Calculated properties

| Formula | Space group | Theory | Volume [Å³ per atom] |
|---|---|---|---|
| rhombohedral Hg3Zn2Se5 | R3m, #160 | Stillinger-Weber (force field) | 25.8 |